| Compound | Symmetry | System | Functional | Result | lab value |
|---|---|---|---|---|---|
| SnGeSe2 | - | nanosheet, +1% uniaxial strain along the shortest lattice vector | LDA | softest optical mode frequency at q = 0 (negative if unstable) 61.94 cm⁻¹ | - |
| Ta2HfCN2 | P3m1 | - | AM05 | calculated band gap 0.00 eV | - |
| SnZn2PCl3 | P4/mmm | - | PET-MAD-S 1.6 (machine-learned potential) | bulk elastic modulus 54 GPa | - |
| cobalt (Co) | Fm-3m | - | PBEsol | Debye temperature Θ_D from the average sound velocity 540.0 K | Debye temperature 410 K (cubic) |